First-principles data

| formula | space group | system | method | remark | result | experimental value |
|---|---|---|---|---|---|---|
| Y3Ru2Au | P4/mmm | - | PET-OMat-S (machine-learned potential) | - | bulk modulus K 98 GPa | - |
| silver(I) selenide | Cmcm | - | r2SCAN | doubtful | c 7.519 Å | - |
| Ni2Sc2Ge | Immm | - | r2SCAN | - | density of electronic states g(E) within roughly 0.2 eV on either side of the Fermi level 0.694 states/eV per atom | - |
| GeTa3C3Sn | Amm2 | - | vdW-DF-cx | - | density of electronic states g(E) within roughly 0.2 eV on either side of the Fermi level 0.387 states/eV per atom | - |
| WSe3 | P21/c | - | PET-MAD-S 1.6 (machine-learned potential) | doubtful | atomic volume 23 Å3/atom | - |
| Zr3SnH | Pm-3m | on the lattice of Ti3SnH | HSE06 | - | density of electronic states g(E) within roughly 0.2 eV on either side of the Fermi level 0.901 states/eV per atom | - |
| As3GaN4 | P3m1 | - | r2SCAN | - | ρ 5.178 g/cm3; mean nearest-neighbour (NN) spacing 1.934 Å; a 3.683 Å; c 9.571 Å; mean bond length between the As site and its 4 nearest neighbours 2.109 Å | - |
| Mg2BaS3 | Immm | - | SevenNet-l3i5 (machine-learned potential) | without LO-TO splitting | ω_max(Γ) 308 cm^-1 | - |
| cobalt monogermanide | Pnma | biaxially strained by -1% in the (010) plane | r2SCAN | - | a 5.300 Å; cell length b 3.199 Å; c 6.033 Å; ρ 8.542 g/cm3; mean nearest-neighbour (NN) spacing 2.319 Å; shortest Co nearest-neighbour distance 2.319 Å | unstrained CoGe (Ni3Sn4 type, C2/m): density = 8.24 g/cm³ (pycnometric) |
| Sn2Au2La | I4/mmm | - | PBEsol | - | calculated band gap 0.0 eV | - |
| TaNbWAg3 | Pm | - | HSE12 | - | calculated band gap 0.0 eV | - |
| GaAlNP | P1 | +2.25% strain along the [100] axis, no transverse cell relaxation | r2SCAN | - | strain-induced change in total energy 4.783 meV per atom; tension-positive uniaxial stress 4.423 GPa | - |
| MoZrS4 | Pm | - | HISS+SOC | doubtful | calculated band gap 0.3 eV | - |
| rubidium dichloroiodate | R-3m | - | PBEsol | - | electron band mass 0.89 m_e | - |
| Pd2In3 | P-3m1 | -2.4% biaxial strain in the (0001) plane | r2SCAN | doubtful: the k-mesh, or the interpolation on it, may be too coarse | a 4.439 Å; c 5.687 Å; shortest In nearest-neighbour distance 2.709 Å; strain perpendicular to the (0001) plane 2.025 % | unstrained Pd2In3 (D5_13 type, P-3m1): a = 4.53, c = 5.5 Å |
| Sc2NO | R-3m | - | r2SCAN | - | phonon-induced electrical resistivity parallel to the basal plane at room temperature 10.35 uOhm cm; 300 K lattice-scattering resistivity along c 13.48 uOhm cm; electron-phonon mass enhancement parameter λ 0.347; electron mean free path at room temperature 10.38 nm | - |